First-principles data

When Sr2AgCu3P4 (C222) is calculated with DFT (r2SCAN), the a is 5.958 Å, the b lattice parameter is 5.984 Å and the lattice constant c is 9.894 Å.